HSE06 run on regular network O atom close to the interface in model 2 of amorphous SiO₂ on amorphous InGaZnO₄, 0.5 Å into the amorphous InGaZnO4 from interface 1, total charge +1, reaction: O-H → H on another O, sought towards the channel's middle (remark: one path at one site in one model; an end point may not be fully relaxed; may include a change elsewhere in the stack; the path dips below its start; not checked against measurements) finished: forward energy barrier = 0.52 eV, reaction energy = 0.06 eV
a mean-field microkinetic model on r2SCAN+rVV10//rev-vdW-DF2 (worse than guessing on published processes) run on SiH₄-based thermal ALD of rhodium on Rh(111) from the acetylacetonate precursor Rh(C₂H₄)₂(acac), doses: 10 Pa for 2 s then 100 Pa for 10 s, with 5 s purges, acac: acetylacetonate (remark: this model missed its lab check; the model has no sink for the precursor's carbon, so any that stays limits growth; saturation is unsure, as dense layers rebuild the surface; the slab's lower magnetic state isn't used; no growth of Rh, with solid Rh3Si4 favoured; that may be false, as this functional puts deposition too far uphill) finished: net Rh deposition per ALD cycle at 100 °C = 0.00 atoms/nm²
HSE06 run on regular In-O bond near the a-Al₂O₃/a-In₃GaZn₂O₈ interface, 1.7 Å into the amorphous In3GaZn2O8 from interface 1, total charge 0, reaction: among the atoms of In-O + HF, a step that breaks In-O, Zn-O, O-Al and O-H and forms Ga-F, In-O, In-O and O-H (remark: one path at one site in one model; not checked against measurements) finished: EIS relative to neutral site + HF(g) = 0.34 eV, ΔEFS vs. neutral site + HF(g) = -0.53 eV
HSE06 on r2SCAN geometries run on low-density a-InGaZnO₄ (ρ = 5.53 g/cm³), In atom (neighbours O at 2.10, 2.17 and 2.28 Å; nearest metal Zn at 3.33 Å; 2.19 Å from the defect) with the most spin in its sphere at an O vacancy holding one H (charge 0; as H on metal; the missing O was bonded to 2 In and 1 Zn; nearest metals Zn at 1.9 Å, In at 2.2 Å, In at 2.2 Å, In at 3.2 Å and Zn at 3.2 Å) (remark: a learned potential made the glass; it may ionize in a larger cell; this form is never the stable one in HSE06) finished: s contribution to the local spin moment in the PAW sphere = 0.306 electrons, p-electron spin moment of the atom within its PAW sphere = 0.075 electrons, l = 2 spin population in the atom's PAW augmentation sphere = -0.001 electrons
r2SCAN run on HfSiO₄ in #141, interstitial H atom complexed with a Si vacancy, charge -3, atom: Hf with 8 O at 2.01 to 2.59 Å, 2.7 Å from the defect finished: QTAIM atomic charge of Hf in the ground state = 2.69 e, Δq_Bader(Hf) relative to the pristine bulk = -0.05 e
transition-state theory on r2SCAN+rVV10 run on amorphous Si₃N₄ with surface densities of 4.3 NH₂ and 4.3 NH per nm², reaction [C5H7O2]* + Ru(tmm)(CO)3 → [C5H7O2]Ru(tmm)(CO)2* + CO (Ru(tmm)(CO)3 = tricarbonyl(trimethylenemethane)ruthenium) at a full inhibitor layer of acetylacetone (enol) (bound by Hacac + NH2* → C5H7O2* + NH3; 3.4 per nm²), A = 1.16 nm², P = 10 Pa (remark: not checked against measurements; from a constrained structure, not a true saddle; its edge-sharing tetrahedra may be unusually reactive; one patch of a glass that a learned potential made; the slab has a lower form; with estimated vibrations) finished: log10 of the site-normalized net reaction rate in s⁻¹ at 150 °C, with competing channels neglected = -17.7, log10 of the site-normalized net reaction rate in s⁻¹ at 250 °C, with competing channels neglected = -14.3, log10 of the site-normalized net reaction rate in s⁻¹ at 350 °C, with competing channels neglected = -12.0
r2SCAN run on Os in P63/mmc, coherent twin boundary on (10-12) (remark: rough) finished: normal displacement across the fault (positive for expansion) = 0.10 Å
r2SCAN ΔSCF on HSE06 geometries run on non-crystalline ZrO₂ layer over a non-crystalline Al₂O₃ underlayer, Zr atom (bonded to 1 H at 1.89 Å and 6 O at 2.08 to 2.33 Å; bonded to the added H; 1.6 Å into the amorphous ZrO2 from the interface) at interstitial H (charge -1; 0.3 Å into the amorphous ZrO2 from the interface) in a stack (remark: atoms' shifts narrowly missed their lab check; one small model of the interface) finished: Zr 3d binding energy shift relative to the average inside the defect-free amorphous ZrO₂ = -0.47 eV
r2SCAN run on vacant Al site on the Al-terminated (210) facet of RhAl (structure type CsCl), unreconstructed surface, lowest-energy termination (remark: this method missed its lab check on pure metals' adatoms) finished: Em (∥ [001]) = 1.30 eV, sum of formation and migration energies for diffusion along [001], stoichiometric composition at 300 °C = 1.77 eV, Em (⊥ [001]) = 2.25 eV, ΔEf + ΔEm for diffusive transport perpendicular to [001], stoichiometric crystal at 300 °C = 2.71 eV
r2SCAN with half a core hole run on amorphous In-Ga-Zn oxide (In:Ga:Zn = 4:2:3), O atom (neighbours In at 2.12 Å (which has 5 O), In at 2.16 Å (6 O), In at 2.25 Å (6 O), In at 2.37 Å (6 O)), defect-free, quenched sample 1, 1 eV broadening, energy scale calibrated to ZnO's measured peak (remark: such values missed their lab check; a learned potential made the glass) finished: O K-edge XANES onset energy at σ = 0.25 Mb = 531.27 eV, normalized first moment of the O K-edge XAS spectrum over 528–548 eV = 538.40 eV, photon energy of the 1st of 2 absorption maxima at the oxygen K edge = 532.8 eV, photon energy of O K-edge absorption peak 2 of 2 = 539.8 eV
HISS run on water interstitial (H2O or 2 OH) in amorphous In-Ga-Zn oxide of atomic ratio In:Ga:Zn = 2:1:1, at a site beside a void where it rests at charge 0 as two hydroxyls, with O bonded to Ga at 1.99 Å, In at 2.17 Å, In at 2.49 Å, and O bonded to In at 2.04 Å, In at 2.15 Å, Fermi level at the conduction band minimum, against water vapour (remark: a learned potential made the glass; not checked against measurements, and a related check on crystals missed; without dispersion; one site in one model) finished: defect formation energy E^f[X^q] for q = 0 = -1.71 eV
HSE06 on r2SCAN+rVV10 geometries run on a free-standing (100) film of 6 cation layers cut from antipolar orthorhombic (Pbca) HfO2, indexed on a 10.0 × 5.2 × 5.0 Å cell, at +1.5% biaxial strain, bare (remark: not checked against measurements) finished: energy of the equally strained parent crystal relative to the unstrained bulk monoclinic (P21/c) phase = 78.7 meV per cation
HSE06 on r2SCAN geometries run on amorphous In-Ga-Zn oxide (In:Ga:Zn = 5:1:3), O atom (bonded to 2 In and 2 Zn; 3.15 Å from the defect) at an O vacancy (charge 0; the missing O was bonded to 3 In; nearest metals In at 2.0 Å, Zn at 2.2 Å, In at 2.4 Å, In at 2.5 Å and In at 2.9 Å) (remark: such values missed their lab check; a learned potential made the glass; the structure isn't a minimum in HSE06; it may ionize in a larger cell) finished: ¹⁷O quadrupolar coupling constant C_Q = 3.24 MHz
a collision-limit estimate on ωB97M-V//PBE0-D3(BJ) run on gas-phase reaction Ir(thd)(CO)2 → Ir(CO)2 + thd, thd: 2,2,6,6-tetramethyl-3,5-heptanedionato (remark: not checked against measurements; spin-orbit coupling is treated only roughly) finished: upper bound on log10(k∞/s⁻¹) at 200 °C = -26.0, upper bound on log10(k∞/s⁻¹) at 300 °C = -17.8, upper bound on log10(k∞/s⁻¹) at 400 °C = -12.0
ωB97M-V/C-PCM//B3LYP-D4 run on cleavage of the Ge–H bond in the SiGe cluster model GeH(SiH₃)₂-H by aqueous F⁻, 3 additional explicit waters, etchant concentration 1 mol/L, direct mechanism with no adduct formation, alternative to the lowest-energy path located (remark: this method missed its lab check; ωB97M-V's barriers for Ge and SiGe are far above those from measured etch rates) finished: effective activation Gibbs energy at 25 °C (maximum rise above the lowest preceding minimum, reactants included) = 183.9 kJ/mol
ωB97M-V/C-PCM//B3LYP-D4 run on H₃PO₄-induced splitting of Sn(OH)₃-OSn(OH)₃ (SnO₂ model cluster) at its Sn–O bond under aqueous conditions, pathway with the entering group first bound to the metal, at 1 M etchant with 3 more explicit waters (remark: this method missed its lab check; includes the metal's uptake of water; the metal may hold too few waters; forms with a further bridge, which can be much lower, were left out) finished: Gibbs energy change ΔG for forming the prereaction complex from the separated reactants at 25 °C = -41.3 kJ/mol, activation free energy ΔG‡ from the isolated reactants to TS1 at 25 °C (H transfer with formation of the Sn-O bond) = -33.0 kJ/mol, ΔG for forming the first intermediate, with the bond unbroken and a new non-water ligand on the metal, from the separate reactants at 25 °C = -41.3 kJ/mol, ΔG of the second intermediate vs. separated reactants (bond intact, new ligand other than H2O on the metal, 25 °C) = -99.1 kJ/mol, G(product complex) − G(separated reactants) at 25 °C = -36.7 kJ/mol